| Formula | Method | Remark | Result |
|---|---|---|---|
| monoclinic MoO2 (010)/rhombohedral Bi2Se3 (0001) | r2SCAN+rVV10 with HSE06 band edges | this method failed a lab check: a barrier's change between two metals on one substrate | p-type Schottky barrier height 0.105 eV |
| AuW electrode on HfO2 | r2SCAN with HSE06 band edges | a learned potential made the glass; doubtful | p-type Schottky barrier height 3.38 eV |
| HfSc on amorphous HfO2 | r2SCAN with HSE06 band edges | a learned potential made the glass; doubtful | p-type Schottky barrier height 4.49 eV |
| amorphous Ta0.8Ba0.2O2.2 on GaN | r2SCAN with hybrid band edges | a learned potential made the glass | hole tunneling barrier 1.10 eV |
| TaZr on amorphous HfO2 | r2SCAN with HSE06 band edges | a learned potential made the glass; doubtful | p-type Schottky barrier height 4.31 eV |
| Sc0.8Mg0.2O1.4 gate dielectric on 4H-SiC | r2SCAN with hybrid band edges | a learned potential made the glass | hole tunneling barrier 2.19 eV |
| Sc0.6Hf0.4O1.7 gate dielectric on 4H-SiC | r2SCAN with hybrid band edges | a learned potential made the glass | hole tunneling barrier 2.20 eV |
| MnPt on amorphous Al2O3 | r2SCAN with HSE06 band edges | a learned potential made the glass; doubtful | p-type Schottky barrier height 3.54 eV |
| MoNb on amorphous Al2O3 | r2SCAN with HSE06 band edges | a learned potential made the glass; doubtful | p-type Schottky barrier height 4.40 eV |
| Re3Lu electrode on Al2O3 | r2SCAN with HSE06 band edges | a learned potential made the glass; doubtful | p-type Schottky barrier height 4.90 eV |
| Au3Pd on amorphous ZrO2 | r2SCAN with HSE06 band edges | a learned potential made the glass; doubtful | p-type Schottky barrier height 2.92 eV |
| Ge2Sc2O7 gate dielectric on 4H-SiC | r2SCAN with hybrid band edges | a learned potential made the glass | hole tunneling barrier 2.56 eV |
| Al3Sc on amorphous HfO2 | r2SCAN with HSE06 band edges | a learned potential made the glass; doubtful | p-type Schottky barrier height 4.42 eV |
| Sc3Mo on amorphous ZrO2 | r2SCAN with HSE06 band edges | a learned potential made the glass; doubtful | p-type Schottky barrier height 4.29 eV |
| GaPt on amorphous ZrO2 | r2SCAN with HSE06 band edges | a learned potential made the glass; doubtful | p-type Schottky barrier height 3.68 eV |
| Si0.9Ca0.1O1.9 gate dielectric on GaN | r2SCAN with hybrid band edges | a learned potential made the glass | hole tunneling barrier 2.20 eV |